Simulation summary

When a Ga atom (bonded to 4 O at 1.84 to 1.91 Å) in low-density a-InGaZnO4 model with ρ = 5.53 g·cm⁻³ (defect-free, quenched sample 8) is calculated with HSE06 on r²SCAN geometries (remark: such values missed their lab check; a learned potential made the glass), the ⁷¹Ga quadrupolar coupling constant C_Q is 12.9 MHz.